[HSE] MnIn2S2Se2 in Cm, no. 8 (remark: doubtful): density of states within about 0.4 eV of the Fermi level = 0.025 states/eV per atom, largest spin moment on one atom = 4.416 μB
[r²SCAN+SOC] W2Mo4C5Si in P3m1, no. 156, Si_{Mo}^0 defect (site 2 of 4), 48-site supercell: density of states within about 0.4 eV of the Fermi level = 0.337 states/eV per atom
[HSE06+D3(BJ)] PdSnSe4 in C2/m, no. 12, Te_{Se} defect (next to 2 Pd and 1 Sn), substitution level 1/24: calculated gap between filled and empty levels = 0.134 eV
[GGA-PBEsol] CoNiIn12 in I4/mmm: volume = 22.6 Å³ per atom